Computed values

- amorphous SiO2 surface bearing 4.1 OH groups per nm², tricarbonyl(2,3-dimethylbutadiene)ruthenium adsorbed on a full inhibitor layer of (dimethylamino)trimethylsilane (bound by SiMe3(NMe2) + H* → SiC3H9* + C2H7N; 2.8 per nm²), less one molecule per cell,, 1.45 nm² cell, gas at 10 Pa: transition-state theory on rev-vdW-DF2//r²SCAN+rVV10 (remark: not checked against measurements; one patch of a glass that a learned potential made; the slab has a lower form; with estimated vibrations) log10(θ) at adsorption-desorption equilibrium for the intact molecule, 250 °C, reactions ignored -9.9